Task: estimate the r2SCAN result for interstitial B in amorphous Ru50Zr50 (relaxed from the largest voids, site-averaged) (remark: not checked against measurements; a learned potential made the glass).
Answer: E_sol vs. bulk B -0.78 eV and solution energy at the transition state of the lowest-barrier hop (bulk B reference) -0.06 eV

Task: estimate the r2SCAN+rVV10 on rescaled r2SCAN geometries result for Cl trapped at a vacancy of Ti in TiAl in P4/mmm (Cl next to 4 Ti and 4 Al, one Al atom moved from its own site to a site of Ti, including the vacancy's formation, Cl taken from HCl with release of H2, removed Ti referred to the pure element) (remark: not checked against measurements; run without spin, though r2SCAN would give the crystal moments).
Answer: dissolution energy neglecting zero-point vibrations 2.38 eV and solution energy including r2SCAN zero-point energy 2.38 eV

Q: What does PBEsol on r2SCAN geometries give for interstitial Ir in amorphous Zn2SiO4 (q = +2 e, Fermi level in mid-gap, arithmetic mean over the global-minimum sites of the cells) (remark: not checked against measurements; a learned potential made the glass)?
A: The E_sol vs. bulk Ir is 2.12 eV and the solution energy relative to a free iridium atom is -6.25 eV.

Task: estimate the PBEsol on r2SCAN geometries result for Zr-site Os (Os_Zr) in B2Zr in P6/mmm (Δμi ≤ 0 and vacancy E_f ≥ 0 as the only bounds on the rich limits, no limits from other compounds) (remark: not checked against measurements; may not be converged with the cell's size).
Answer: dissolution energy of Os from bulk Os (Zr-rich) 5.16 eV and dissolution energy of Os from bulk Os (B-rich) 1.91 eV

Q: What does PBEsol on rescaled r2SCAN geometries give for the V_W–Cl complex in CW2 in P-31m (Cl at W vacancy, 3 W and 5 C neighbours, host C displaced off lattice sites, vacancy formation included, Cl from HCl releasing H2, elemental W reference) (remark: not checked against measurements)?
A: The dissolution energy neglecting zero-point vibrations is 4.01 eV and the solution energy including r2SCAN zero-point energy is 4.03 eV.

Q: What does RPBE on rescaled r2SCAN geometries give for N trapped at a vacancy of Ti in TiSi2 in Cmcm (N next to 3 Si and 1 Ti, including the vacancy's formation, N taken from N2 gas, removed Ti referred to the pure element) (remark: not checked against measurements)?
A: The dissolution energy neglecting zero-point vibrations is 3.11 eV and the solution energy including r2SCAN zero-point energy is 3.15 eV.

Task: estimate the RPBE on r2SCAN geometries result for interstitial Pt in amorphous W50Si20N30 (relaxed from the largest voids, site-averaged) (remark: not checked against measurements; a learned potential made the glass).
Answer: E_sol vs. bulk Pt -0.09 eV

Task: estimate the PBEsol on r2SCAN geometries result for K on Nb's site in Nb in Im-3m (remark: not checked against measurements).
Answer: E_sol(K) vs. bulk K 5.41 eV

Task: estimate the r2SCAN result for Ti-site Ga (Ga_Ti) in CTi in Fm-3m (remark: not checked against measurements).
Answer: Ga impurity formation energy, referenced to bulk Ga and bulk Ti 5.67 eV

Task: estimate the RPBE on r2SCAN geometries result for a Co interstitial (Co_i) in Ni3Si in Pm-3m (remark: not checked against measurements).
Answer: E_sol(Co) vs. bulk Co 3.49 eV

Task: estimate the RPBE on r2SCAN geometries result for Si on Ta's site in TaN in P-62m (the lowest of the inequivalent sites, rich limits set by the pure elements or spontaneous vacancies, ignoring other compounds) (remark: not checked against measurements; may not be converged with the cell's size).
Answer: dissolution energy of Si from bulk Si (Ta-rich) 2.63 eV and dissolution energy of Si from bulk Si (N-rich) 0.66 eV

Task: estimate the RPBE on r2SCAN geometries result for Al-site In (In_Al) in Al3Nb in I4/mmm (lowest of the nonequivalent sites, elemental-reference or zero-vacancy-energy bounds for the rich limits, equilibrium with other compounds disregarded) (remark: not checked against measurements).
Answer: dissolution energy of In from bulk In (Nb-rich) 0.52 eV and dissolution energy of In from bulk In (Al-rich) 1.08 eV